Calculated properties

Compound & Space group & Functional & N(E) within ~0.4 eV of E$_{F}$ [states/eV per atom] & Electron spin polarization in an energy window around E$_{F}$ [%] & Largest on-site spin moment [Bohr magnetons] \\
\hline
Na2MoCl6 & P-31m & r²SCAN & 0.275 & 99.98 & 1.707 \\